Simulation summary

In<sub>2</sub>O<sub>3</sub> (Ia-3) doped with selenium to 9.5×10²⁰ cm⁻³ (2.08% of the oxygen sites), periodic array of neutral dopants, at the undoped r2SCAN lattice, no spin-orbit coupling by DFT (r2SCAN) (remark: not checked against measurements) => calculated mean energy of the Se p level in the gap (above the valence band edge) 0.54 eV, calculated bottom of the Se p level in the gap (above the valence band edge) 0.20 eV, calculated top of the Se p level in the gap (above the valence band edge) 0.73 eV, filling of the Se p level in the gap 100 %, share on Se of the Se p level in the gap 28 %